Simulation summary

Crystal, Space group, Case, Theory, Remark, Result
stannite Cu2CdGeTe4, -, "Zn on the Cu site, substituted fraction x = 1/8", HSE06, doubtful, calculated largest eigenvalue gap in the neighborhood of the Fermi level 0.550 eV
Ti5GeSi2, Fmmm, "neutral Ge-on-Ti antisite defect (14-fold site), 32-site supercell", r2SCAN, -, average outward displacement of the defect's nearest neighbors 0.019 Å; maximum change in position of a host atom 0.190 Å
Ca2Au2AsSb, P3m1, "(11-20) surface, 9.0 Å film", r2SCAN, -, calculated minimum vertical band gap 1.356 eV
(001)-oriented MoAl surface, Fd-3m, 6.2 Å thick, r2SCAN, -, work function φ 3.96 eV
TiTa3Mo4, P4/mmm, "neutral Ta monovacancy (site 2 of 3), vs. pure elements, 32 atoms/cell", HSE06, doubtful: it includes the strain energy of another functional's geometry, ΔEf 4.58 eV
MgAu6Zn5, C2/m, "neutral C interstitial, vs. pure elements, 24 atoms/cell", BEEF-vdW, doubtful: it includes the strain energy of another functional's geometry, ΔEf 4.31 eV
Y8BTe4S3, R-3m, "C on the S site, substituted fraction x = 1/6", r2SCAN, -, ΔE_sub 3.25 eV
Pt3Se4Te2, Cm, "2D sheet, 1 monolayer", rVV10, -, calculated minimum vertical band gap 0.939 eV